Simulation summary

crystal & case & theory & remark & on-site IFC of Zr (softest axis) [eV/Å²] & intermediate principal value of the onsite force-constant tensor Φ$_{ii}$ of the zirconium atom [eV/Å²] & maximum principal value of the onsite force-constant tensor Φ$_{ii}$ of the zirconium atom [eV/Å²] \\
\hline
corundum (Al$_2$O$_3$) & zirconium-on-aluminum substitution (Zr$_\text{Al}$), uncharged, spin magnetic moment 1 μ$_B$ & PBEsol & sensitive to a small gap between the defect's levels & 21.6 & 29.7 & 32.2 \\